ScHfSbO6 in P312
functional: r2SCAN meta-GGA
calculated direct gap E_g,dir: 3.848 eV